r²SCAN gives interstitial bromine (Br_i) in TiAlN2 (I41/amd) (another low-energy site, Br kicks out an N and takes its site, Br next to 3 Al, 3 Ti and 11 N, host N displaced off lattice sites, 0.10 Å from the nearest ideal N site) a ħω_min of the three Br normal modes (frozen host) of 28 meV, an energy quantum of the second-highest of the three localised bromine vibrations with the host held fixed of 32 meV and a highest Br vibrational frequency ħω in the rigid-lattice approximation of 39 meV.